Computed values

bare Cu(111) surface, ordered monolayer of the sulfonic acid C10H5F17O3S (R-SO3H → RSO3* + ½ H2, R = 1H,1H,2H,2H-perfluorodecyl) by optB88-vdW on rev-vdW-DF2 geometries (remark: this kind of calculation missed its lab check) -> packing density with the lowest energy per molecule (out of 2.6, 3.04 and 3.64) 3.64 molecules/nm²
InGaZnO4 (P2/m), Fe on Ga's site, with its cations ordered, in its lowest form at each charge by r²SCAN (remark: the supercell may bias an open shell's anisotropy; not checked against measurements) -> lowest principal value of the elastic dipole (positive if it expands the crystal) (charge 0) 1.0 eV, middle principal value of the elastic dipole (positive if it expands the crystal) (charge 0) 1.7 eV, highest principal value of the elastic dipole (positive if it expands the crystal) (charge 0) 1.9 eV
clean Ru(0001) surface, reaction [C4H9S]* + Ru(EtCp)(NC4H4) → EtCp* + [C4H9S]Ru(NC4H4) (Ru(EtCp)(NC4H4) = (ethylcyclopentadienyl)(pyrrolyl)ruthenium) at a full inhibitor layer of butanethiol (bound by BuSH → C4H9S* + ½ H2; 5.7 per nm²), lateral cell area 1.57 nm², under 10 Pa of gas by transition-state theory on optB88-vdW//r2SCAN+rVV10 (remark: not checked against measurements; a structure isn't fully relaxed; an inhibitor lifts off the surface, over an unknown barrier; from a constrained structure, not a true saddle; its electronic state is in doubt; the final products' energy is unknown; with estimated vibrations) -> log10 of the net rate per site in s⁻¹, ignoring competing reactions (150 °C) -65.2, log10 of the net rate per site in s⁻¹, ignoring competing reactions (250 °C) -53.0, log10 of the net rate per site in s⁻¹, ignoring competing reactions (350 °C) -44.7
entrance-channel complex of the gas-phase CuCl + SiHCl3 → Cu(SiCl3) + HCl silylation, spin multiplicity 1 by r2SCAN-D4//ωB97X-D3(BJ) (remark: not checked against measurements) -> enthalpy at 298 K relative to the separated reactants -100.9 kJ/mol
surface reaction Ti(HN(CH3)2)(NH)(ads) → Ti(NH)(ads) + HN(CH3)2(ads) on TiN(100) with mixed N/Ti termination by harmonic transition-state theory on rev-vdW-DF2 (remark: this method missed its lab check on barriers) -> log10 of the forward rate constant in s⁻¹ (200 °C) 2.9, log10 of the forward rate constant in s⁻¹ (300 °C) 4.5, log10 of the forward rate constant in s⁻¹ (400 °C) 5.7, log10 of the backward rate constant in s⁻¹ (300 °C, per site at unit coverages) 8.6
antipolar Pbca polymorph of Hf0.5Zr0.5O2 co-substituted with gadolinium (6.25% of metal sites) and scandium (6.25% of metal sites) and compensated by oxygen vacancies (3.12% of oxygen sites), fully relaxed Hf14Zr14Gd2Sc2O62 supercell, one special quasi-random structure by r2SCAN+rVV10 -> effective coordination number of Gd 6.9, mean bond length of Gd 2.320 Å, effective coordination number of Hf 6.6, mean bond length of Hf 2.126 Å, effective coordination number of Zr 6.7, mean bond length of Zr 2.143 Å
interstitial O at the coincidence interface of tetragonal MoSi2(110) with bcc Ta(110), areal solute density 1/1.06 nm⁻², commensurate 3:7 surface cells, θ = 24.7°, ε(Ta) = 1.4%, -3.1% by RPBE (remark: the same calculation in r2SCAN missed its lab check; an idealized interface, with no sites tried inside the Ta; the conductor would break within itself first) -> Rice-Wang change in the work of separation per solute atom (negative if embrittling) (solute on the Ta fracture surface) -1.44 eV
the gas-phase dissociation RuCl3(OH)⁻ → RuCl3⁻ + OH by ωB97M-V//ωB97X-D3(BJ) (remark: not checked against measurements) -> dissociation energy at 0 K 2.68 eV